{"formula": "ordered Na0.75Li0.25H3Si2O6", "sg": "P1", "xc": "r²SCAN", "remark": "doubtful", "directionally averaged hole effective mass (harmonic mean) [m_0]": 9.175}
{"formula": "K2MgS4Sn", "sg": "I-42m", "xc": "GGA-PBEsol", "directionally averaged hole effective mass (harmonic mean) [m_0]": 1.004, "polycrystalline shear modulus in the Voigt-Reuss-Hill approximation [GPa]": 15.50, "Hill-averaged Young's modulus [GPa]": 38.93, "C11 [GPa]": 49.55, "C12 [GPa]": 10.62, "C13 [GPa]": 8.76}
{"formula": "ordered In0.5Ga0.5S0.5Se0.5", "sg": "P2/m", "xc": "GGA-PBEsol", "directionally averaged hole effective mass (harmonic mean) [m_0]": 0.512, "polycrystalline shear modulus in the Voigt-Reuss-Hill approximation [GPa]": 18.18, "Hill-averaged Young's modulus [GPa]": 44.59, "ν (Hill average)": 0.226, "longitudinal sound speed in the polycrystalline material [km s⁻¹]": 3.129}
{"formula": "ordered In0.2Ga0.8As", "sg": "I-4m2", "xc": "r²SCAN", "directionally averaged hole effective mass (harmonic mean) [m_0]": 0.099}
{"formula": "Ag2BaS2Se2Sn", "sg": "C2", "xc": "r²SCAN", "directionally averaged hole effective mass (harmonic mean) [m_0]": 0.420}
{"formula": "Al2NP", "sg": "Cm", "xc": "GGA-PBEsol", "remark": "doubtful", "directionally averaged hole effective mass (harmonic mean) [m_0]": 0.669}
{"formula": "O8PbSrZr3", "sg": "Cm", "xc": "vdW-DF3-opt1", "remark": "doubtful", "directionally averaged hole effective mass (harmonic mean) [m_0]": 1.356}
{"formula": "GaH2K", "sg": "Cmcm", "xc": "r²SCAN", "remark": "doubtful", "directionally averaged hole effective mass (harmonic mean) [m_0]": 0.299}
{"formula": "β-divanadium pentoxide", "xc": "r2SCAN+rVV10", "directionally averaged hole effective mass (harmonic mean) [m_0]": 2.768}
{"formula": "Na2MgSnSe4", "sg": "I-4", "xc": "mTASK", "directionally averaged hole effective mass (harmonic mean) [m_0]": 0.904}
{"formula": "O6Sc2SnSr", "sg": "R3", "xc": "r²SCAN", "directionally averaged hole effective mass (harmonic mean) [m_0]": 2.108}
{"formula": "PbSb2O6-type calcium metaantimonate", "sg": "P-31m", "xc": "r²SCAN", "directionally averaged hole effective mass (harmonic mean) [m_0]": 3.309}